First-principles data

Compound & Space group & System & Method & Remark & Result \\
\hline
isolated neutral Si–K atom pair & - & lowest electronic state found, head-on collision, by centre-of-mass energy & scalar-relativistic MP2 & not checked against measurements & distance of closest approach (at 1000 eV) 0.4306 Å; distance of closest approach (at 3000 eV) 0.2675 Å \\
Nb & Im-3m & free-standing 1.73 nm diameter [111] nanowire, 37 atoms per repeat, 300 K, current along the wire & PBEsol + non-self-consistent spin-orbit coupling on rescaled r2SCAN geometries & not checked against measurements; functionals differ widely on its moments; its moments gain little, and may vanish with more k-points; the k-mesh may miscount a channel & ballistic conductance (Fermi level shifted by -0.2 eV) 27.9 G₀; ballistic conductance (Fermi level shifted by -0.1 eV) 23.4 G₀; ballistic conductance (Fermi level shifted by +0.1 eV) 25.7 G₀; ballistic conductance (Fermi level shifted by +0.2 eV) 23.8 G₀ \\
B1-SrO/B1-BaO (110) superlattice & - & 3 and 1 cation planes in turn, stress-free, space group Pmmm, pseudocubic axes a ≤ b & r2SCAN+rVV10 & not checked against measurements & lattice constant a 5.243 Å; lattice constant b 5.243 Å; lattice constant c 5.249 Å; volume per formula unit 36.07 Å³; largest deviation of a cell angle from 90° 0.4 degrees \\
4H-carborundum & P6₃mc & defect pair of the C self-interstitial and a substitutional B impurity at the Si site, 4H polytype, charge +1, Cs symmetry, local vibrational mode: the 4th highest of 5, mostly of atoms other than the defect's C and B, in a phonon gap & r²SCAN & - & share of the mode's kinetic energy (on a C 1.47 Å from the defect's C) 0.30; share of the mode's kinetic energy (on a C 1.48 Å from the defect's C) 0.26; share of the mode's kinetic energy (on a C 1.57 Å from the defect's B, the higher in share of 2 such) 0.03; share of the mode's kinetic energy (on a C 1.57 Å from the defect's B, the lower in share of 2 such) 0.02 \\